{"compound": "Sn5Pb4Si3", "space_group": "P3m1", "method": "PET-OMat-S (machine-learned potential)", "volume [A^3/atom]": 34.4}
{"compound": "Hf2ZrO", "space_group": "Cc, #9", "system": "(001)-plane biaxial strain: +1%", "method": "r2SCAN meta-GGA", "volume [A^3/atom]": 17.7}